Task: estimate the r2SCAN result for In in place of Si at the interface of NiSi2(111) on Si(111), type A (0.49×10¹⁴ per cm²) (remark: an idealized interface; this method failed its lab check).
Answer: ΔE_seg (bulk Si → interface) -0.82 eV, ΔE_seg (NiSi2 bulk → interface) 0.02 eV and electron Schottky barrier height shift, doped minus undoped 0.01 eV

Task: estimate the r2SCAN result for the Si0.5Ge0.5/Si(110) heterostructure with an interfacial Ge or Si atom replaced by Ga (1.19×10¹⁴/cm²) (remark: the alloy is an ordered stand-in).
Answer: ΔE_seg (bulk Si → interface) -0.25 eV, ΔE_seg (Si0.5Ge0.5 bulk → interface) 0.04 eV and partition energy in Si0.5Ge0.5 relative to Si -0.29 eV

Task: estimate the r2SCAN result for substitutional Pt on the Ti site at the Ti3SiC2(0001)/4H-SiC(0001) interface (0.76×10¹⁴/cm²) (remark: an idealized interface; this method failed its lab check on Si and Ge).
Answer: ΔE_seg (Ti3SiC2 bulk → interface) 0.24 eV and electron Schottky barrier height shift, doped minus undoped -0.11 eV

Task: estimate the HSE06 result for C in place of Ge or Si at the interface of Si0.75Ge0.25 on Si(001) (1.69×10¹⁴ per cm²) (remark: the alloy is an ordered stand-in).
Answer: ΔE_seg (bulk Si → interface) -0.04 eV, ΔE_seg (Si0.75Ge0.25 bulk → interface) -0.09 eV, partition energy in Si0.75Ge0.25 relative to Si 0.04 eV and band offset shift (Si0.75Ge0.25 − Si) 0.00 eV